Task: estimate the r2SCAN result for Y6NiSn2 [No. 189].
Answer: C11 98.7 GPa, C12 35.3 GPa, C13 57.9 GPa, C33 64.6 GPa and C44 43.5 GPa

Q: What does r2SCAN+U give for CrNbMoO6 [No. 15]?
A: The C11 is 364 GPa, the C12 is 167 GPa, the C13 is 175 GPa, the C22 is 387 GPa, the C23 is 161 GPa and the C33 is 279 GPa.

Q: What does r2SCAN give for K2Zn2Si8O19 [No. 5]?
A: The C11 is 95.3 GPa, the C12 is 3.1 GPa, the C13 is 32.2 GPa, the C22 is 83.6 GPa, the C23 is 44.4 GPa and the C33 is 160 GPa.

Task: estimate the r2SCAN+rVV10 result for C12H16N4NiO4S [No. 15].
Answer: C11 34.7 GPa, C12 12.7 GPa, C13 9.4 GPa, C22 35.6 GPa, C23 16.0 GPa and C33 31.5 GPa

Q: What does r2SCAN give for half-Heusler HfCoSb [F-43m]?
A: The C11 is 301 GPa, the C12 is 79.1 GPa and the C44 is 80.5 GPa.

Task: estimate the r2SCAN+rVV10 result for Sr6Te5 [C2/m].
Answer: C46 6.8 GPa

Task: estimate the r2SCAN+U result for MgNiF4 [No. 109].
Answer: C11 227 GPa, C12 23.5 GPa, C13 80.2 GPa, C33 210 GPa, C44 50.4 GPa and C66 18.7 GPa

Task: estimate the r2SCAN result for ordered Zr0.5Ti0.5O2 [No. 18].
Answer: C11 308 GPa, C12 176 GPa, C13 179 GPa, C22 336 GPa, C23 123 GPa and C33 285 GPa